Simulation summary

Q: What does DFT (r2SCAN) give for Ca₆N₃H₂ [C2/m, No. 12]?
A: The net moment is 0.00 μB per atom.

Q: What does r2SCAN+rVV10 give for Sr₈RhZn₂ [C2/m, No. 12]?
A: The net moment is 0.00 μB per atom.

Task: estimate the DFT (r2SCAN) result for NiPd₉Cu₂ [P4/mmm, No. 123].
Answer: net moment 0.00 μB per atom

Q: What does DFT (r2SCAN) give for Y6IO12 [R-3]?
A: The net moment is 0.00 μB per atom.

Q: What does DFT (r2SCAN) give for Ba₃Zn₂Ga [C2/c, No. 15]?
A: The net moment is 0.00 μB per atom.

Task: estimate the PBE+D3 result for Ti4Ni2O [Fd-3m] (remark: in its own antiferromagnetic order).
Answer: net moment 0.00 μB per atom

Q: What does DFT (r2SCAN) give for Sr₄BiO₆ [R-3c, No. 167]?
A: The net moment is 0.00 μB per atom.

Q: What does DFT (r2SCAN) give for ScTa₂S₄ [Imm2, No. 44]?
A: The net moment is 0.00 μB per atom.

Task: estimate the DFT (r2SCAN) result for Li₄SnOsO₆ [C2, No. 5].
Answer: net moment 0.17 μB per atom

Q: What does r2SCAN+rVV10 give for Ba2Ni2Zn [C2/m]?
A: The net moment is 0.00 μB per atom.

Q: What does DFT (r2SCAN) give for Ra₃Yb₂O₅Te [P4/mmm, No. 123]?
A: The net moment is 0.00 μB per atom.

Task: estimate the DFT (r2SCAN) result for Sr5Ag [P4/mmm].
Answer: net moment 0.00 μB per atom

Q: What does DFT (r2SCAN) give for K₃Cr₂NpS₆ [C2/m, No. 12]?
A: The net moment is 0.83 μB per atom.

Task: estimate the DFT (r2SCAN) result for Rb₂BiF₆ [P2₁/c, No. 14].
Answer: net moment 0.00 μB per atom

Task: estimate the DFT (r2SCAN) result for Cs2AcPu3O12 [P-1].
Answer: net moment 0.17 μB per atom

Q: What does r2SCAN+rVV10 give for La6CP2 [P21/c]?
A: The net moment is 0.00 μB per atom.

Task: estimate the r2SCAN+rVV10 result for Ba10Bi3Sb3 [P-62m].
Answer: net moment 0.00 μB per atom

Q: What does DFT (r2SCAN) give for Sr₅TaN₄F₂ [Amm2, No. 38]?
A: The net moment is 0.00 μB per atom.

Task: estimate the DFT (r2SCAN) result for AcAlIrO₆ [P312, No. 149].
Answer: net moment 0.00 μB per atom

Q: What does DFT (r2SCAN) give for Li3AgNp2Se6 [C2/m]?
A: The net moment is 0.00 μB per atom.

Q: What does r2SCAN+U+rVV10 give for Tl₂NiI₂Cl₂ [Fmmm, No. 69]?
A: The net moment is 0.00 μB per atom.

Task: estimate the r2SCAN+rVV10 result for K8I3Br4 [C2/m].
Answer: net moment 0.00 μB per atom

Task: estimate the r2SCAN+rVV10 result for Ba₅P₃ [P6₃/mcm, No. 193].
Answer: net moment 0.00 μB per atom

Q: What does DFT (r2SCAN) give for La₂Nb₂Ge₂N [I4/mmm, No. 139]?
A: The net moment is 0.00 μB per atom.

Q: What does DFT (r2SCAN) give for Li₂ZnNpF₈ [Cmmm, No. 65]?
A: The net moment is 0.25 μB per atom.

Task: estimate the DFT (r2SCAN) result for Ba₂SrZn₂ [Cmmm, No. 65].
Answer: net moment 0.00 μB per atom